trigonal intermetallic PdAu6AgIn2 (space group #156), under 2 GPa by DFT (PBE) => cell length a 4.533 Å, c 11.39 Å, volumetric mass density 13.31 g/cm^3, mean nearest-neighbor separation 2.740 Å, shortest Pd–X distance (X in the first shell) 2.754 Å, largest Pd–ligand distance in the first coordination shell 3.145 Å